Calculated properties

Calculations on MgZn$_{3}$O$_{4}$ (space group P$\bar{4}$m2, no. 115) with vdW-DF2 yield a lowest ω$_{opt}$(Γ) (< 0 if imaginary) of 107.9 cm⁻¹.
Calculations on AuRhCu$_{2}$ (space group P4/mmm, no. 123) with HSE (remark: doubtful: it relaxed to a cell whose proportions differ from the given one's by over 8%) yield a volume of 13.7 Å3/atom.
Calculations on Sn$_{3}$InN (space group Pm$\bar{3}$m, no. 221) with HISS yield a theoretical band gap of 0.00 eV.
Calculations on Mo2IrRh (space group Pmm2) with GGA-PBEsol yield a room-temperature resistivity of 10.8 uOhm cm.
Calculations on Hf$_{2}$AlN$_{3}$ (space group Immm, no. 71) with SCAN yield a theoretical band gap of 0.00 eV.
Calculations on Ba$_{6}$Sr$_{2}$MgCa$_{3}$ (space group Imm2, no. 44) with GGA-PBEsol yield a VRH shear modulus G of 5.95 GPa, a polycrystalline Young's modulus (Hill) of 15.23 GPa, a maximum zone-centre vibrational frequency of the computational cell of 127.4 cm⁻¹, a ΔH$_{mix}$ relative to Ba$_{2}$SrCa (F$\bar{4}$3m) and Ba$_{2}$MgCa (F$\bar{4}$3m) of 13.21 meV per atom, a Poisson's ratio from the Hill-averaged bulk and shear moduli of 0.280 and a polycrystalline longitudinal elastic wave velocity v$_{l}$ of 2.432 km/s.
With r²SCAN, we obtain for NbNi$_{2}$Al (space group P6$_{3}$/mmc, no. 194) a volume of 13.4 Å3/atom.
Calculations on Hf$_{2}$TiSe$_{3}$Te$_{3}$ (space group P3m1, no. 156) (at p = 0.5 GPa) with rVV10 yield a theoretical band gap of 0.00 eV.